Simulation summary

monoclinic LiOH·H2O (C2/m) by optB86b-vdW => formation energy -1.29 eV/atom [observed: LiOH(H2O) (monoclinic, C2/m): formation enthalpy -791 kJ/mol]
orthorhombic SrGdCuTe3 (Cmcm) by r²SCAN => formation energy -1.40 eV/atom
Ni2MnSe3 (P-6m2) by r2SCAN+rVV10 => formation energy -0.55 eV/atom
orthorhombic Cs2ScBr5 (Cmcm) by r2SCAN+rVV10 => formation energy -2.06 eV/atom